DFT results

HSEsol run on AuGa₂PSe₂ (I4̄m2) finished: optical absorption threshold at 10 per micron = 1.766 eV, reflectivity R(λ = 589 nm) = 28.60 %, optical constant n at 589 nm = 3.147, imaginary part of the refractive index at 589 nm = 0.657, optical constant n at 193 nm = 2.358, imaginary part of the refractive index at 193 nm = 1.989
r²SCAN run on SrLa2PbO6 (R-3), on the lattice of CaLa2PbO6 finished: optical absorption threshold at 10 per micron = 4.129 eV, reflectivity R(λ = 589 nm) = 13.27 %, optical constant n at 589 nm = 2.146, imaginary part of the refractive index at 589 nm = 0.000, optical constant n at 193 nm = 2.651, imaginary part of the refractive index at 193 nm = 0.995
GGA-PBEsol run on ordered Hf₀.₂₅Zr₀.₅Ti₀.₂₅O₂ (I4/mmm) finished: optical absorption threshold at 10 per micron = 2.491 eV, reflectivity R(λ = 589 nm) = 22.49 %, optical constant n at 589 nm = 2.804, imaginary part of the refractive index at 589 nm = 0.001, optical constant n at 193 nm = 2.130, imaginary part of the refractive index at 193 nm = 0.901
vdW-DF2 run on BiSeCl (P21/m) finished: optical absorption threshold at 10 per micron = 2.208 eV, reflectivity R(λ = 589 nm) = 35.39 %, optical constant n at 589 nm = 3.907, imaginary part of the refractive index at 589 nm = 0.332, optical constant n at 193 nm = 0.338, imaginary part of the refractive index at 193 nm = 0.707
HSE run on Sr₄GeSeCl₂ (P2/m) finished: optical absorption threshold at 10 per micron = 1.568 eV, reflectivity R(λ = 589 nm) = 22.74 %, optical constant n at 589 nm = 2.525, imaginary part of the refractive index at 589 nm = 0.804, optical constant n at 193 nm = 1.567, imaginary part of the refractive index at 193 nm = 0.982
r²SCAN run on SiC (P3m1), +1.5% shear strain between [11-20] and [0001] finished: optical absorption threshold at 10 per micron = 5.091 eV, reflectivity R(λ = 589 nm) = 20.36 %, optical constant n at 589 nm = 2.644, imaginary part of the refractive index at 589 nm = 0.000, optical constant n at 193 nm = 3.896, imaginary part of the refractive index at 193 nm = 1.174; vs measured: unstrained SiC (α, wurtzite, P63mc): refractive index = 2.7 (at 420 nm, close to bandgap wavelength)
HSE run on In₄GaB₂P₇ (Imm2), +3% biaxial strain in the (010) plane, other dimensions held finished: optical absorption threshold at 10 per micron = 2.556 eV, reflectivity R(λ = 589 nm) = 32.35 %, optical constant n at 589 nm = 3.628, imaginary part of the refractive index at 589 nm = 0.178, optical constant n at 193 nm = 1.759, imaginary part of the refractive index at 193 nm = 2.780
LDA run on MgZnC (P4₂/mmc) finished: optical absorption threshold at 10 per micron = 1.674 eV, reflectivity R(λ = 589 nm) = 38.10 %, optical constant n at 589 nm = 3.966, imaginary part of the refractive index at 589 nm = 0.984, optical constant n at 193 nm = 1.653, imaginary part of the refractive index at 193 nm = 2.722
r²SCAN run on InAl₅As₄P₂ (P3m1), at 4 GPa finished: optical absorption threshold at 10 per micron = 3.279 eV, reflectivity R(λ = 589 nm) = 27.18 %, optical constant n at 589 nm = 3.178, imaginary part of the refractive index at 589 nm = 0.000, optical constant n at 193 nm = 1.634, imaginary part of the refractive index at 193 nm = 2.884
CAM-B3LYP run on Ba₂BiTaO₆ (C2/m) finished: optical absorption threshold at 10 per micron = 6.830 eV, reflectivity R(λ = 589 nm) = 10.79 %, optical constant n at 589 nm = 1.978, imaginary part of the refractive index at 589 nm = 0.000, optical constant n at 193 nm = 2.411, imaginary part of the refractive index at 193 nm = 0.004
Hartree-Fock run on Ba₃SnO₄ (Amm2) finished: optical absorption threshold at 10 per micron = 9.513 eV, reflectivity R(λ = 589 nm) = 7.214 %, optical constant n at 589 nm = 1.734, imaginary part of the refractive index at 589 nm = 0.000, optical constant n at 193 nm = 1.872, imaginary part of the refractive index at 193 nm = 0.000
MVS run on coesite (SiO2) (C2/c), +2% biaxial strain in the (100) plane finished: optical absorption threshold at 10 per micron = 8.754 eV, reflectivity R(λ = 589 nm) = 4.635 %, optical constant n at 589 nm = 1.549, imaginary part of the refractive index at 589 nm = 0.000, optical constant n at 193 nm = 1.668, imaginary part of the refractive index at 193 nm = 0.000; vs measured: unstrained SiO2 (coesite, monoclinic, C2/c): refractive index = 1.599 (at 589 nm)